First-principles data

When AlH2Cp adsorbed on Al/Ni-terminated NiAl(110) is calculated with optB88-vdW//rev-vdW-DF2 (remark: the same calculation in rev-vdW-DF2 missed its lab check; some starts fell apart, so it may be short-lived), the formation energy (against AlH2Cp(g)) is -1.94 eV and the formation energy referenced to solid Al and gas-phase CH4 and H2 is 4.46 eV.

We ran ωB97M-V on the gas-phase reaction In(OiPr) → InH + Me2CO and found that its magnitude of the imaginary frequency at the transition state is 392 cm^-1, its TS C-H bond distance (cleaving bond) is 1.989 Å, its TS In-O bond distance (cleaving bond) is 2.357 Å and its In-H distance of the forming bond at the TS is 1.916 Å.

We ran optB88-vdW//rev-vdW-DF2 on SiClCH3* dissociation to CH3* and SiCl* on the silicon-terminated (021) surface of C49-phase TiSi2 (a < c < b setting) (remark: the same calculation in rev-vdW-DF2 missed its lab check) and found that its intrinsic activation energy of the surface step, from the adsorbed reactant is 1.23 eV.

When MeCHO adsorbed on α-cristobalite SiO2(101) with 2.4 OSiMe3 and 2.4 OH per nm² (coverage 0.61 × 10¹⁴ cm⁻², molecular state) is calculated with r2SCAN+rVV10 (remark: distant slab atoms move, so it may depend on the cell's size; one of several forms of this termination; at best metastable, as a reacted form is lower in r2SCAN+rVV10), the deformation energy of the surface is 0.22 eV, the adsorbate strain energy (distortion/interaction analysis) is 0.02 eV, the interaction energy of adsorbate and substrate frozen in their adsorbed geometries is -0.93 eV and the E_c^nl contribution to E_ads is -0.29 eV.